| Compound | Symmetry | Case | Theory | Remark | Result |
|---|---|---|---|---|---|
| Pb₂Zr₃B₄ | P6̄m2 | - | r²SCAN | - | formation energy -0.7 eV/atom |
| CeGd3O6 | Ia-3 | - | r²SCAN | - | bulk modulus 137 GPa |
| HgCu₂Cs₂SeS₂ | Cmcm | - | r2SCAN+rVV10 | - | volume 30 Å³/atom |
| Nb2Mo3Ni7P11S2 | P3m1 | (0001) surface | RPBE | on the first side of (0001), nearest to S | barrier to splitting gaseous CH4 in RPBE 3.27 eV; transition-state energy for splitting CH4 in RPBE 3.27 eV |
| CaGd3LuSi3O13 | P63 | - | r²SCAN | - | density 6.22 g/cm³; energy above competing phases 4 meV/atom; cohesive energy 6.83 eV/atom |
| NiThBN | P4/nmm | - | r2SCAN+rVV10 | - | formation energy -1.1 eV/atom |
| BaCaGa4O8 | Imm2 | - | r²SCAN | - | formation energy -2.5 eV/atom |
| FeCuSr₄Ge₂O₁₂ | P4/mmm | - | r²SCAN | - | shear modulus 109 GPa; Young's modulus 270 GPa |
| W₃Nb | Cmcm | - | r²SCAN | - | bulk modulus 281 GPa |
| Pd₆Se | P4/mmm | - | GGA-PBEsol | - | mean surface energy of the equilibrium shape 1.18 J/m²; share of the equilibrium shape on its main form of face 31 %; flatness of the equilibrium shape 1.65; elongation of the equilibrium shape 1; sphericity of the equilibrium shape 0.91; formation energy of a 5 nm particle 0.048 eV per atom |
| ZrCo₂Ge | P6₃/mmc | - | r²SCAN | - | bulk modulus 151 GPa |
| In₃Zr | I4/mmm | - | r²SCAN | - | magnetic moment 0.0 μB/atom |